First-principles data

Crystal & Symmetry & Functional & Remark & Formation energy [eV per atom] & measured \\
\hline
EuP₂O₄I & P4/mmm, no. 123 & DFT (PBEsol) & - & -1.48 & - \\
tetragonal scandium monotelluride & P4/nmm & SCAN+rVV10 & - & -1.24 & - \\
AgAu5In2 & I4/mmm & SevenNet-0 (machine-learned potential) & - & -0.13 & - \\
rhombohedral Ca$_{2}$Rh$_{3}$Ni & R$\bar{3}$m & DFT-LDA & doubtful: it includes the strain energy of another functional's geometry & -0.38 & - \\
palladosilicide (palladium silicide) & - & rSCAN & - & -0.68 & formation enthalpy -240.2 kJ/mol \\
rhombohedral GaAl$_{6}$As$_{5}$Bi$_{2}$ & R3m & SCAN+rVV10 & doubtful: it includes the strain energy of another functional's geometry & -0.32 & - \\
trigonal NbTi$_{2}$SiC$_{4}$ & P3m1 & AM05 & - & -0.01 & - \\
tetragonal SrCuIn$_{2}$Ge & I4mm & rev-vdW-DF2 & - & -0.37 & - \\